Computed values

InIrZr (#189) / r2SCAN (remark: the magnetic order is undecided) / net magnetization: 0.03 μB per atom
Re2Fe3Si8 (I41/a), temperature: 300 / HSE06 / lattice thermal conductivity along the most conductive direction at 300 K from the Boltzmann transport equation with HSE06: 10.28 W/m·K / isotropic average of κl at 300 K in the absence of isotopic disorder (HSE06 Boltzmann transport calculation): 9.41 W/m·K / 4-phonon scattering normalised by total scattering for heat-transporting modes at 300 K (phonon Boltzmann equation, HSE06 hybrid DFT): 3.1 % / HSE06 BTE mean free path Λ50 at 50% thermal conductivity accumulation at 300 K: 69.9 nm / κph(300 K) along a from HSE06 Boltzmann transport calculations: 10.28 W/m·K / HSE06-BTE κl ∥ b at 300 K: 10.28 W/m·K
BaB2Se6 (Cmce), temperature: 300, bands: hse06, carriers: holes, doping: 19 / phonons at Γ and the response to a field (r2SCAN+rVV10) / DC dielectric constant specified in the AMSET settings: 13.1 / effective polar optical phonon energy: 9 meV
Mn9Nd7O28 (#6), temperature: 300 / r2SCAN+U / relative weight of four-phonon processes in the scattering of heat-conducting phonons at 300 K (r2SCAN+U Boltzmann transport): 6.4 % / phonon mean free path at 50% cumulative lattice thermal conductivity at 300 K (BTE, r2SCAN+U): 37.7 nm
Al6NdLa5O18(10-10) surface (#150) / r2SCAN / surface energy σ: 1.60 J m-2
Al16SiSb15 (#217) / r2SCAN / bulk modulus: 56 GPa
Ge3Sb4Te3 (#160) / r2SCAN+rVV10 / heat of formation: -0.02 eV atom⁻¹
TiBeGeO5 (#62) / r2SCAN / bulk modulus: 154 GPa
TlI2 (#14) / HSE06 / theoretical Eg (direct): 1.94 eV
Pt2TiO6 (P42/mnm), temperature: 300 / Boltzmann equation in r2SCAN / κl,avg (300 K, phonon BTE, r2SCAN): 28.07 W/m·K / 300 K lattice thermal conductivity (LTC) in the lowest-κ direction from r2SCAN Boltzmann transport calculations: 25.15 W/m·K / κL,max/κL,min at 300 K (r2SCAN, BTE): 1.35 / average relative linewidth ⟨Γ/ω⟩ at 300 K from the r2SCAN phonon Boltzmann equation: 0.80 % / fraction of the phonon thermal conductivity carried by interband tunneling at 300 K (r2SCAN BTE): 1.22 %
Mo2SnO8 (#5), temperature: 300 / Boltzmann equation in r2SCAN+rVV10 / κl,avg (300 K, phonon BTE, r2SCAN): 5.37 W/m·K / lowest directional κL at 300 K (r2SCAN+vdW): 1.12 W/m·K / κL,max/κL,min at 300 K (r2SCAN, BTE): 6.90 / mode-averaged phonon linewidth normalized by frequency at 300 K in r2SCAN with van der Waals corrections: 3.2 % / fraction of the phonon thermal conductivity carried by interband tunneling at 300 K (r2SCAN BTE): 9.00 %
GaP (#8) / r2SCAN / D_calc: 3.98 g cm⁻³ / E_hull (compound itself excluded from the hull): 153 meV/atom / energy of cohesion: 3.48 eV atom⁻¹ [experimental value: GaP (F-43m): cohesive energy = 3.56 eV per atom (bulk 3D crystal); GaP (zincblende, F-43m): density = 4.13 g/cm³ (300 K)]